Simulation summary

formula	system	method	remark	result
Si40C44H60 model of a-SiC:H at 42 at% H	reaction Si-Si + HF → Si-F + H-Si of one molecule with one Si-Si bond, attack at Si bearing 3 C and 1 Si, leaving Si bearing 3 C and 1 Si at 101°, 110° and 119° to the reacting bond, one 2.47 Å bond chosen for low transition-state energy	r2SCAN+rVV10	this method missed its lab check on reaction energies; the glass is a bond-switching model	change in Gibbs free energy on reaction at 1 bar per gaseous species and 25 °C -0.63 eV; change in Gibbs free energy on reaction at 1 bar per gaseous species and 400 °C -0.05 eV; change in Gibbs free energy on reaction at 1 bar per gaseous species and 900 °C 0.71 eV
SiO2 glass	reaction Si-O + HCl → Si-Cl + H-O of one molecule with one Si-O bond, one typical bond, r = 1.62 Å, θ(Si–O–Si) = 140°, nearest neighbors of attacked Si: 4 O, of leaving O: 2 Si	r2SCAN+rVV10	this method missed its lab check on reaction energies; a learned potential made the glass; the attacked bond doesn't fully break	change in Gibbs free energy on reaction at 1 bar per gaseous species and 25 °C 1.74 eV; change in Gibbs free energy on reaction at 1 bar per gaseous species and 400 °C 2.31 eV; change in Gibbs free energy on reaction at 1 bar per gaseous species and 900 °C 3.05 eV
HfAl2O5 glass	reaction Al-O + HF → Al-F + H-O of one molecule with one Al-O bond, single typical site: bond length 1.82 Å, Al under attack with 5 O neighbors, departing O with 3 Al neighbors and angles to the bond of 98° and 132°	r2SCAN+rVV10	this method missed its lab check on reaction energies; a learned potential made the glass; other bonds change too; the search is unsure in glasses with a metal; the molecule splits at another bond first; the attacked bond doesn't fully break	change in Gibbs free energy on reaction at 1 bar per gaseous species and 25 °C 0.20 eV; change in Gibbs free energy on reaction at 1 bar per gaseous species and 400 °C 0.81 eV; change in Gibbs free energy on reaction at 1 bar per gaseous species and 900 °C 1.61 eV
Si30C10O55H30 supercell representing OSG (SiCOH) with 1 terminal methyl per 3 Si	reaction Si-O + HCl → Si-Cl + H-O of one molecule with one Si-O bond, one typical bond, r = 1.62 Å, θ(Si–O–Si) = 137°, nearest neighbors of attacked Si: 4 O, of leaving O: 2 Si	r2SCAN+rVV10	this method missed its lab check on reaction energies; the glass is a bond-switching model	change in Gibbs free energy on reaction at 1 bar per gaseous species and 25 °C 1.65 eV; change in Gibbs free energy on reaction at 1 bar per gaseous species and 400 °C 2.21 eV; change in Gibbs free energy on reaction at 1 bar per gaseous species and 900 °C 2.93 eV
organosilicate glass (SiCOH) with CH3/Si = 1 (Si22C22O33H66 model)	reaction Si-CH3 + NH3 → Si-NH2 + CH4 of one molecule with one Si-CH3 bond, a single typical 1.85 Å bond between the attacked Si (bound to 3 O, 1 C) and the leaving C (bound to 3 H, 1 Si, angles to the bond 110°, 111°, 112°)	r2SCAN+rVV10	this method missed its lab check on reaction energies; the glass is a bond-switching model	reaction free energy ΔG (T = 25 °C, p = 1 bar for each gas, byproduct desorbed into the gas) -0.70 eV; reaction free energy ΔG (T = 400 °C, p = 1 bar for each gas, byproduct desorbed into the gas) -0.68 eV; reaction free energy ΔG (T = 900 °C, p = 1 bar for each gas, byproduct desorbed into the gas) -0.65 eV
a-SiN:H ([H] = 20 at.%, cell composition Si44N62H26)	reaction Si-N + H2O → Si-OH + H-N of one molecule with one Si-N bond, single typical site: bond length 1.76 Å, Si under attack with 4 N neighbors, departing N with 3 Si neighbors and angles to the bond of 120° and 122°	r2SCAN+rVV10	this method missed its lab check on reaction energies; the glass is a bond-switching model; other bonds change too; the attacked bond doesn't fully break	change in Gibbs free energy on reaction at 1 bar per gaseous species and 25 °C 1.97 eV; change in Gibbs free energy on reaction at 1 bar per gaseous species and 400 °C 2.65 eV; change in Gibbs free energy on reaction at 1 bar per gaseous species and 900 °C 3.54 eV
amorphous silicon oxycarbide with 9% C and no H (modelled as Si42C10O64)	reaction Si-O + HF → Si-F + H-O of one molecule with one Si-O bond, at one 1.7 Å bond picked for a low transition state, with the attacked Si bonded to 3 O and 1 C, and the leaving O to 2 Si at an angle of 125° to the bond	r2SCAN+rVV10	this method missed its lab check on reaction energies; the glass is a bond-switching model	change in Gibbs free energy on reaction at 1 bar per gaseous species and 25 °C -1.35 eV; change in Gibbs free energy on reaction at 1 bar per gaseous species and 400 °C -0.80 eV; change in Gibbs free energy on reaction at 1 bar per gaseous species and 900 °C -0.09 eV
phosphorus-doped oxide (PSG) with 1 P per 8 Si (Si32P4O74 cell)	reaction P-O + NH3 → P-NH2 + H-O of one molecule with one P-O bond, for cleavage of one 1.58 Å bond chosen for its low final-state energy, with attack on P bound to 4 O and the leaving O bridging 1 P and 1 Si at 147°	r2SCAN+rVV10	this method missed its lab check on reaction energies; the glass is a bond-switching model	change in Gibbs free energy on reaction at 1 bar per gaseous species and 25 °C 0.02 eV; change in Gibbs free energy on reaction at 1 bar per gaseous species and 400 °C 0.65 eV; change in Gibbs free energy on reaction at 1 bar per gaseous species and 900 °C 1.45 eV